Computed values

Q: What does r2SCAN meta-GGA give for an O atom (bonded to 3 In and 1 Zn; 3.42 Å from the defect) at an O vacancy holding one H (charge +1; as H on metal; the missing O was bonded to 2 In and 1 Ga; nearest metals Ga at 1.9 Å, In at 2.0 Å, In at 2.4 Å, Ga at 3.3 Å and Zn at 3.4 Å) in amorphous InGaZnO4 (cooled at 3 K/ps) (remark: such values missed their lab check; a learned potential made the glass)?
A: The ¹⁷O quadrupolar coupling constant C_Q is 2.65 MHz and the electric-field-gradient (EFG) asymmetry η is 0.85.